First-principles data

According to r2SCAN, the (1 0 0) face of CoPSe in #14 (11.1 Å thick) has an IP of 5.06 eV.

At the r2SCAN level, lead on the gallium site (site 3 of 3) in AlGaP2 in #5 (1/9 substitution) shows a substitution energy of 2.39 eV.

According to r2SCAN, the (0 0 1) face of GeNi2Si in #11 (17.0 Å thick) has a calculated Eg of 0.00 eV.

At the r2SCAN level, the (1 0 0) face of BaCo2Ga5 in #71 (10.1 Å thick) shows a surface energy σ of 1.14 J/m^2.

At the r2SCAN level, the (1 0 1) face of GeTe4Zn2 in #121 (21.3 Å thick) shows an electron affinity χ of 4.40 eV.

According to MACE-MPA-0 (machine-learned potential), Ti5MoN6 in I4/mmm has an atomic volume of 11.7 Å³ per atom.

At the r2SCAN level, AlBi3Cd3Ga2Te3 in #8 shows a density of 6.234 g/cm³, a ⟨dNN⟩ of 2.738 Å, a lattice parameter along the a axis of 7.866 Å, a lattice parameter b of 13.62 Å, a cell parameter along the c axis of 7.969 Å and an interaxial angle β in the conventional cell of 109.2 deg.

At the r2SCAN level, a neutral Sb vacancy in Al8P3As4Sb in Pm (64-atom cell) shows a M_tot per cell of 1 μB and a maximum site-projected spin moment of 0.100 μB.

At the r2SCAN level, the (0 1 0) face of GeHgSe in #11 (9.9 Å thick) shows an IP of 4.50 eV.

At the HSE06 level, the (0 1 0) face of Bi2SeTe2 in #11 (10.8 Å thick) (remark: doubtful: the cell's symmetry or starting geometry may have kept it from a lower structure) shows a surface energy σ of 0.22 J/m^2.

At the HSE06 level, Mn3Rh2Se8 in C2/m (remark: not the ground state) shows an atomic volume of 22.4 Å³ per atom.

At the r2SCAN+rVV10 level, a neutral cesium vacancy defect (14-fold site) in AsCs2SbSr2 in #99 (simulation box of 24 atoms) shows a M_tot per cell of 0.918 μB and a maximum site-projected spin moment of 0.123 μB.

According to r2SCAN, GdPd2Si in #62 (remark: without LO-TO splitting) has a highest-frequency Γ mode without LO–TO splitting of 331 cm-1.

At the PET-OMAD-S (machine-learned potential) level, a neutral S vacancy (site 4 of 4) in Sc5S7 in C2/m (36-atom cell, Sc-rich) shows a formation energy of 0.30 eV.

At the PBEsol level, a neutral selenium self-interstitial in Cd3S5SeZn3 in #1 (simulation box of 24 atoms) (remark: doubtful: it relaxed to a cell whose proportions differ from the given one's by over 8%) shows a calculated max. energy gap near EF of 1.063 eV and a calculated energy separation between the highest filled and lowest empty states of 1.063 eV.

At the SCAN level, silver on the copper site in Cu4SnSr in #216 (1/16 substitution) (remark: doubtful: it includes the strain energy of another functional's geometry) shows a substitution energy of -0.06 eV.

According to HSE06, a neutral N vacancy in CrHfCN in Cm (32-atom cell) (remark: doubtful: the moment doesn't fit the electron count, so bands are partly filled on this k-mesh) has a M_tot per cell of 5.5 μB and a maximum site-projected spin moment of 2.753 μB.

According to PBEsol, the (1 0 0) face of Ga2ScZn2 in #139 (3.9 Å thick) has a surface energy σ of 1.26 J/m^2.

According to r2SCAN, the (1 1 1) face of L12 Mn3Sb in #221 (4.3 Å thick) has a surface energy σ of 1.13 J/m^2.

According to LDA, Al3Ca3Sn2Zn in #157 has a DOS near EF (about ±0.4 eV) of 0.356 states/eV per atom.

At the PET-OMat-S (machine-learned potential) level, a neutral tellurium vacancy defect (site 1 of 5) in PtSeTe in #156 (45-atom cell, chemical potentials of the pure elements) (remark: doubtful: it includes the strain energy of another functional's geometry) shows a formation energy of 1.50 eV.

At the SCAN+rVV10 level, a neutral tellurium vacancy defect (next to 2 Nb and 1 Re) in NbReS2Te2 in #44 (simulation box of 36 atoms) shows a DOS near EF (about ±0.4 eV) of 0.484 states/eV per atom.

At the PBEsol level, In substituting for Mg (site 4 of 4) in Mg2SeTe in Cm (1 in 16) (remark: doubtful: the moment doesn't fit the electron count, so bands are partly filled on this k-mesh) shows a calculated max. energy gap near EF of 1.295 eV and a calculated energy separation between the highest filled and lowest empty states of 0.000 eV.

According to HSE06, a film with its surfaces parallel to the (10-10) planes of Bi5GePt3 (thickness ≈ 11 Å, indices referred to the ordered cell, Sn substituted for the outermost Bi) has an E_vac − EF of 4.21 eV.

At the vdW-DF2 level, a neutral oxygen vacancy defect in C4K3N4O2Re in #2 (simulation box of 28 atoms) shows a M_tot per cell of 2 μB and a maximum site-projected spin moment of 0.877 μB.

At the PBEsol level, Ag4Hg2I4SSe in #8 shows a compression modulus of 29 GPa.

According to PBEsol, the (10-10) face of AlSr in #194 (11.6 Å thick) has a surface energy σ of 0.83 J/m^2.

According to HSE06, GePt2SiTa2 in #31 has a DOS near EF (about ±0.4 eV) of 0.404 states/eV per atom and a mixing energy relative to TaPtSi and TaPtGe in the Pnma structure of 2.815 meV atom⁻¹.

At the MVS level, nickel on the cobalt site in B2CoO6Tl in #148 (1/4 substitution) (remark: doubtful: the cells may be in different spin or electronic states, so their differences needn't come from the stated change) shows a M_tot per cell of 12.99 μB and a maximum site-projected spin moment of 3.196 μB.

According to r2SCAN, a neutral scandium vacancy defect in CoIrSc2 in #123 (simulation box of 32 atoms) (remark: doubtful) has a M_tot per cell of 2.894 μB.

According to BEEF-vdW, the (10-11) face of AgPd4 in #166 (9.5 Å thick) has a DOS near EF (about ±0.2 eV) of 1.713 states/eV per atom.

According to HISS, the (1 0 0) face of PtRhTiZn in #119 (8.0 Å thick) has a DOS near EF (about ±0.2 eV) of 0.522 states/eV per atom.